Q: What does PBEsol give for an In dopant on an Al site (next to 8 Al and 4 Cu) in monoclinic Al2Cu (space group P2/m) (1 in every 24 substituted)?
A: The density of states within about 0.4 eV of the Fermi energy is 0.316 states/eV per atom.

Task: estimate the PBEsol result for a neutral missing Al atom in rhombohedral YScAl2N4 (space group R-3m) (supercell size: 32 atoms) (remark: doubtful: the moment doesn't fit the electron count, so bands are partly filled on this k-mesh).
Answer: total spin magnetic moment of the cell 1.517 μB and highest spin magnetic moment among all atomic sites 0.190 μB

Q: What does PET-OMat-S+D3(BJ) (machine-learned potential) give for BiSbSe3 (space group R3m)?
A: The Voigt–Reuss–Hill shear modulus is 19.35 GPa, the Hill Young's modulus EH is 49.84 GPa, the elastic modulus C11 is 76.98 GPa, the elastic modulus C12 is 24.88 GPa, the elastic modulus C13 is 26.59 GPa and the elastic modulus C33 is 49.67 GPa.

Q: What does PBE+D3 give for PbMgO2 (space group P4/nmm)?
A: The volume is 15 Å3/atom.

Q: What does PBEsol give for the (010) surface of CdHg4ZnSe6 (space group Cm) (6.4 Å film)?
A: The E_vac − E_CBM is 4.5 eV.

Task: estimate the MACE-MPA-0 (machine-learned potential) result for Al substituting for Sn in ZrSnTe4 (space group P-3m1) (1 in 4) (remark: doubtful: it includes the strain energy of another functional's geometry).
Answer: energy of substitution -0.6 eV

Task: estimate the r2SCAN+SOC result for the (100) surface of W3Ge2Si4 (space group C2/m) (17.9 Å film).
Answer: electron work function 4.7 eV

Task: estimate the PBE+D3(BJ) result for PdNb2S6 (space group C2/m).
Answer: cell length a 11.55 Å, b lattice parameter 3.233 Å, unit-cell parameter c 9.797 Å, density 4.847 g cm⁻³, avg. NN distance rNN 2.398 Å and conventional unit-cell parameter β 114.8 deg

Task: estimate the PET-OMAD-S (machine-learned potential) result for a Cu dopant on a Pb site in rhombohedral PbSnSSe (space group R3m) (1 in every 7 substituted).
Answer: energy of substitution 1.0 eV

Task: estimate the PW91 result for an Al dopant on an Ir site in monoclinic iridium ditelluride (IrTe2) (space group C2/m) (doped with 25% aluminum and biaxially strained by +0.75% in the (11-20) plane).
Answer: density of states within about 0.4 eV of the Fermi energy 0.519 states/eV per atom

Q: What does PBEsol give for the orthorhombic PdPb4(110) surface (space group Ccce) (5.9-Å-thick slab)?
A: The avg. NN distance rNN is 2.905 Å, the slab thickness between the outermost nuclei is 3.887 Å and the min. internuclear distance is 2.847 Å.

Task: estimate the PBEsol result for tetragonal Sr2Mg3InAg2 (space group I4mm) (remark: doubtful: the cell and its end members may not have kept one structure).
Answer: ΔH_mix relative to SrMg2Ag (P4/mmm) and SrIn2Ag (P4/mmm) -11.40 meV per atom

Task: estimate the PBEsol result for orthorhombic Ge5Si9 (space group Imm2).
Answer: incompressibility 81 GPa

Q: What does PBEsol give for the (110) face of cubic cesium (Cs) (space group Fm-3m) (8.1-Å-thick slab)?
A: The density of states within about 0.2 eV of the Fermi energy is 1.190 states/eV per atom.

Task: estimate the LDA result for a neutral Si vacancy (site 1 of 4) in Sn2Si4C5Ge (space group P3m1) (36-atom cell).
Answer: density of states within about 0.4 eV of the Fermi energy 0.113 states/eV per atom

Task: estimate the PBE result for the trigonal In3NPAs(11-20) surface (space group P3m1) (6.0-Å-thick slab) (remark: doubtful: it includes the strain energy of another functional's geometry).
Answer: surface energy σ 0.4 J/m²

Q: What does PBE give for the hexagonal Na6SiTe(11-20) surface (space group P-6m2) (10.6-Å-thick slab)?
A: The avg. NN distance rNN is 3.018 Å, the slab thickness between the outermost nuclei is 10.48 Å and the min. internuclear distance is 2.909 Å.

Q: What does PET-OMat-S (machine-learned potential) give for a Fe dopant on a Mo site in hexagonal ordered W0.5Mo0.5Se2 (space group P-6m2) ((0001)-oriented, in-plane biaxial strain of -1.6%, 1 of 4 sites doped) (remark: doubtful: it includes the strain energy of another functional's geometry)?
A: The energy of substitution is 1.9 eV.

Task: estimate the HSE06@PBE result for the monoclinic Al2GeSiO7(010) surface (space group Cm) (3.9-Å-thick slab).
Answer: computed E_gap 3.0 eV

Q: What does revPBE+D3(BJ) give for a neutral Sb-on-Al antisite in InBAl2Sb4 (space group Pmm2) (32-atom cell, from the pure elements) (remark: doubtful: it includes the strain energy of another functional's geometry)?
A: The E_f is 1.7 eV.

Task: estimate the MACE-MPA-0 (machine-learned potential) result for rhombohedral ordered Mg0.4Zn0.6O (space group R3m).
Answer: incompressibility 124 GPa

Task: estimate the PBE result for the orthorhombic CdAs(001) surface (space group Pbca) (4.1-Å-thick slab).
Answer: E_vac − E_CBM 3.5 eV

Q: What does PBE give for ZrTa3Si2Ge2 (space group Fmmm) (remark: doubtful: the cell and its end members may not have kept one structure)?
A: The ΔH_mix relative to Zr2SiGe (Pmmm) and Ta2SiGe (Pmmm) is 9.760 meV per atom.

Q: What does r2SCAN+D4 give for the trigonal ordered In0.5Ga0.5N(11-20) surface (space group P3m1) (5.0-Å-thick slab)?
A: The E_vac − E_CBM is 4.5 eV.